MnIr2 (Cm, No. 8) by r2SCAN -> calculated density 17.36 g/cm^3, energy above the convex hull of competing phases 46 meV per atom, cohesive energy (E_coh) 6.10 eV/atom, N(E_F) 0.64 per eV per atom
Cs3Sr2Cl7 (I4/mmm, No. 139) by r2SCAN -> formation energy from the elements -2.6 eV/atom
Lu16V15O60(AsO4) (I-4m2) by r2SCAN -> calculated density 6.33 g/cm^3, energy above the convex hull of competing phases 0 meV per atom, cohesive energy (E_coh) 6.58 eV/atom
TiNbSbO6 (P-1) by r2SCAN -> shear modulus of elasticity 63 GPa, elastic modulus 159 GPa